Calculated properties

Compound, Space group, Theory, Remark, E_f [eV per atom]
tetragonal AgAuInNi, "I-4m2, #119", r2SCAN, -, 0.0
rhombohedral AuLaZn2, "R3m, #160", vdW-DF-C09, -, -0.4
BeCd2Te3, Cc, PBEsol, -, -0.4
V2S3Te, P3m1, rSCAN, doubtful: it includes the strain energy of another functional's geometry, -0.9
monoclinic AlLuNb2O8, "Cm, #8", rev-vdW-DF2, doubtful: it includes the strain energy of another functional's geometry, -3.0
orthorhombic AsGa4NP2, "Pmm2, #25", PET-OMAD-S (machine-learned potential), -, -0.3
monoclinic AlCu6Ga2Mg3, "C2/m, #12", optPBE-vdW, -, -0.1
tetragonal MoPt8, "I4/mmm, #139", PET-OMat-S (machine-learned potential), -, -0.2
rhombohedral CaLaO6Ti2, "R32, #155", r2SCAN, -, -3.5
tetragonal HfO10Ta2W, "P4mm, #99", r2SCAN+rVV10, -, -2.9
orthorhombic AuGa2InLa, "Imm2, #44", PET-OMAD-S (machine-learned potential), -, -0.6
monoclinic S2Se4Sn2Zr, "C2/m, #12", r2SCAN+rVV10, -, -0.8
cubic CHf3N3Ru, "Pm-3m, #221", HSE06, -, -1.2
rhombohedral Cu3Ir4, "R3, #146", LDA, doubtful: it includes the strain energy of another functional's geometry, 0.2
orthorhombic Br4Cs3Rb, "Cmmm, #65", PBEsol, -, -1.9
tetragonal Al2CaSe4, "I422, #97", PBEsol, -, -1.2
cubic Al3Co4Si, "Im-3m, #229", PET-OMat-S (machine-learned potential), -, -0.6
orthorhombic iron diboride (FeB2), "Pmmn, #59", MS-B86bl, -, -0.2
CdSbAs, P3m1, PET-OMAD-S (machine-learned potential), -, 0.0
cubic AgPtZr6, "Pm-3, #200", r2SCAN+SOC, -, -0.3
monoclinic InO12Y7, "Pm, #6", LDA, doubtful: it includes the strain energy of another functional's geometry, -3.6
orthorhombic Cs2GeP2, "Ibam, #72", r2SCAN+SOC, -, -0.5
rhombohedral Hf4Ti, "R-3m, #166", HSE06, doubtful: it includes the strain energy of another functional's geometry, 0.2
monoclinic Al2GaO7P, "Cm, #8", LDA, -, -2.8
rhombohedral CdS3Se2Zn4, "R3m, #160", PET-OMAD-S (machine-learned potential), -, -0.7
cubic PdSi2, "Fm-3m, #225", LDA, -, -0.3
monoclinic Ba2LaO6Ta, "P21/c, #14", r2SCAN, -, -3.4
tetragonal Al4CuZn, "I41/amd, #141", PBEsol, -, -0.1
monoclinic Mg6NbPb3V2, "C2/m, #12", HSE06, -, 0.0
tetragonal La4N3, "I4/mmm, #139", HSE06, -, -1.2
hexagonal LaPRh, "P-6m2, #187", PBEsol, -, -1.2
tetragonal Cs3I2N6Rb, "P4, #75", rMS-RPBEl, -, -0.5